CuPt-ordered Ga₀.₅Al₀.₅As | HSE06 | phonon thermal conductivity in the direction of highest conductivity at 300 K from HSE06 Boltzmann transport calculations: 46.44 W m-1 K-1
WRe₃C₂ (P3m1) | r2SCAN | B0: 400 GPa
Nb₄MoBe₂Si (I4/mcm) | PBEsol | resistivity of a square wire of width 8 nm at 300 K: 76.3 μΩ·cm
Sc₂S₃ (Fddd) | AMSET without the carriers' screening of phonons (r2SCAN's bands fitted to HSE06's, with spin-orbit coupling) | relative contribution of polar optical phonons to hole scattering in the pure crystal at 600 K: 98 % | AMSET p-type PF_best/PF_worst at 600 K and the optimal doping for the best axis: 1.8 | p-type PF_max (AMSET, best axis, 600 K): 9.1 μW/(cm K²) | σ (p = 10¹⁹ cm⁻³, 600 K, AMSET): 14 S/cm | μh (p = 10¹⁹ cm⁻³, 600 K, AMSET): 9 cm²/(V s)
InNbO₃ (Pm3̄m) | r2SCAN | atomic volume: 13.2 Å3/atom
LaMg2NbN4 (P3121) | DD-RSH-CAM with spin-orbit coupling | calculated energy by which the lowest direct gap exceeds the band gap with the DD-RSH-CAM functional: 0.21 eV
kotulskite (PdTe), (202̄1) slab | r2SCAN | surface energy γ: 0.47 J/m2
Ba₄Zn₄Sn₁₉ (I4̄3m) | r2SCAN | theoretical density: 6.10 g/cm3 | energy relative to the most stable decomposition products: 2 meV per atom | energy of cohesion: 3.11 eV atom⁻¹
Fe₇O₁₂ (R3) | r2SCAN | atomic volume: 10.2 Å3/atom
PdAl₂Te₄ (I4/m) | HSE06+D3 | atomic volume: 26.9 Å3/atom
CaP3NOF18 (P1) | r2SCAN+rVV10 | magnetization M: 0.00 Bohr magnetons per atom
(202̄1) TbScSe₂ surface (P3̄m1) | r2SCAN | surface energy γ: 0.90 J/m2